Simulation summary

Compound & Space group & System & Method & Remark & Result \\
\hline
AlCuPdRh & F-43m & - & mBEEF & - & ΔH$_{f}$ -0.7 eV/atom \\
Sn$_{3}$TaS$_{4}$Se$_{4}$ & P3m1 & - & r2SCAN+D3(BJ) & - & volume 23 Å³ per atom \\
calcium telluride (CaTe) & P6$_{3}$/mmc & at 1.5 GPa, starting from the wurtzite structure & DFT-LDA & - & mean high-frequency relative permittivity 5.231; polarization-averaged long-wavelength refractive index 2.287; birefringence Δn (n$_{e}$ − n$_{o}$) 0.288 \\
FeAuI$_{4}$ & I-4 & lattice parameters set to AgFeI$_{4}$ values & DFT (r2SCAN) & - & maximum site-projected spin moment 3.742 Bohr magnetons \\
wurtzite-derived Mg$_{2}$PN$_{3}$ & - & +1% axial strain in the [001] direction & DFT (PBEsol) & - & ε$_{s}$ 10 \\
NaK$_{3}$Cl$_{4}$ & Cmmm & - & DFT (r2SCAN) & - & lattice constant a 8.699 Å; unit-cell edge length b 12.27 Å; c 4.334 Å; mass density 2.026 g/cm³; nearest-neighbor distance averaged over all atoms 3.009 Å \\
aluminum tetraoxycarbide (Al$_{4}$CO$_{4}$) & Cmc2$_{1}$ & - & DD-RSH-CAM & - & calculated energy band gap 6.7 eV \\
ScYAuAg & F-43m & - & rSCAN & doubtful: it includes the strain energy of another functional's geometry & ΔH$_{f}$ -0.6 eV/atom \\
InScLaN$_{3}$ & P2/m & - & DFT (PBEsol) & - & transverse wave speed c$_{T}$ in a polycrystalline solid 3.296 km s⁻¹; Debye temperature from elastic constants 454.1 K \\
post-perovskite magnesium metagermanate & Cmcm & (010) biaxial strain, ε = -2% & rigid-ion Morse (force field) & - & E(ε) − E(0) 12.42 meV per atom; average in-plane stress (tensile positive) -10.97 GPa \\
Cd$_{6}$BeSeTe$_{6}$ & R3m & - & PET-OMat-S+D3(BJ) (machine-learned potential) & without LO-TO splitting & highest phonon wavenumber at q = 0 (without LO–TO splitting) 486 1/cm \\
Ag$_{2}$Cd$_{2}$Ca & I4/mmm & - & DFT (PBEsol) & - & polarization-averaged intraband plasma energy 6.350 eV; ab-plane unscreened plasma frequency 6.108 eV; unscreened plasma frequency along c 6.809 eV; directionally averaged resistivity–mean free path product 11.13 10⁻¹⁶ Ω m²; (ρλ)_ab 11.73 10⁻¹⁶ Ω m²; ρλ along the c-axis 10.11 10⁻¹⁶ Ω m² \\
Ir$_{2}$Nb$_{3}$Zr$_{3}$ & R32 & lattice parameters set to Ti$_{3}$Nb$_{3}$Ir$_{2}$ values & HSEsol+SOC & - & calculated energy band gap 0.0 eV \\
Zn$_{2}$Mg$_{3}$Se$_{5}$ & I-4m2 & +3% axial strain in the [110] direction & HISS & - & calculated minimum vertical band gap 3.345 eV \\
antiperovskite Li3OBr & Pm-3m & - & WC & doubtful & effective mass of electrons 0.40 m_e \\
Al$_{3}$CoMn$_{2}$ & P4/mmm & - & DFT (PBEsol) & - & elastic tensor component C$_{13}$ 119.5 GPa; elastic tensor component C$_{33}$ 163.4 GPa; elastic tensor component C$_{44}$ 142.9 GPa; maximum site-projected spin moment 2.278 Bohr magnetons; Poisson's ratio (Hill) 0.238; longitudinal wave speed c$_{L}$ in a polycrystal 7.043 km s⁻¹ \\
Cr$_{2}$V & Fd-3m & - & MACE-MPA-0 (machine-learned potential) & - & lowest ω$_{opt}$(Γ) (< 0 if imaginary) 155.6 1/cm \\
Cu2ZnSnSe2S2 & Cmm2 & - & DFT (r2SCAN) & - & average distance between Se and its 4 nearest neighbours 2.467 Å \\
SnGe$_{5}$C$_{2}$ & R3m & (0001) biaxial strain, ε = +0.75% & DFT (PBEsol) & - & lowest ω$_{opt}$(Γ) (< 0 if imaginary) 48.36 1/cm \\
PbSrNa$_{2}$Br$_{6}$ & R3 & - & PET-OMat-S (machine-learned potential) & - & lowest ω$_{opt}$(Γ) (< 0 if imaginary) 43.82 1/cm \\
cadmium orthosilicate (Cd$_{2}$SiO$_{4}$) & P-3m1 & - & DFT (PBEsol) & - & volume 13 Å³ per atom \\
Zn$_{2}$SrTeO$_{6}$ & R-3 & - & hybrid DFT (HSE06) & - & elastic tensor component C$_{33}$ 126.7 GPa; elastic tensor component C$_{44}$ 34.17 GPa; Poisson's ratio (Hill) 0.303; longitudinal wave speed c$_{L}$ in a polycrystal 5.579 km s⁻¹; transverse wave speed c$_{T}$ in a polycrystalline solid 2.963 km s⁻¹; Debye temperature from elastic constants 411.4 K \\
PtV$_{3}$S$_{3}$Se$_{5}$ & P3m1 & - & PBEsol+DMFT & - & largest paramagnetic-state d-shell local moment at long times 0.791 Bohr magnetons; largest instantaneous d-shell magnetic moment 1.939 Bohr magnetons; QP mass enhancement 1.712 \\
Sc3Ru2Ir & P4/mmm & on the lattice of Sc3Ru2Ni & hybrid DFT (HSE06) & - & calculated energy band gap 0.0 eV \\